Calculated properties

With r2SCAN-D4, we obtain for the ATS-type SiO₂ molecular sieve at 3 bar and 314 K (single-gas SF₆ adsorption) an isosteric heat q_st of 38.6 kJ/mol.